Pd₃Fr₂Po₄ (Fmmm) | r2SCAN+rVV10 | mean Bader charge (Fr): 0.75 e | mean Bader charge (Pd): -0.29 e | mean Bader charge (Po): -0.16 e
UNi2Ge2 (I4/mmm) | r2SCAN meta-GGA | electrons per atom (filled shells, Ge 4s): 1.3 | band centre from the Fermi level (filled shells, Ge 4s): -9.41 eV | electrons per atom (filled shells, Ge 4p): 2.9 | band centre from the Fermi level (filled shells, Ge 4p): -3.60 eV
AlZn₃Pt₂Li₂ (P4̄m2) | r2SCAN meta-GGA | permittivity at 633 nm (ε1): -17 | permittivity at 633 nm (ε2): 5.4
K₆BrCl₅ (C2/m) | r2SCAN+rVV10 | mean Bader basin volume (K): 21.4 Å³ | mean Bader basin volume (Br): 45.7 Å³ | mean Bader basin volume (Cl): 39.7 Å³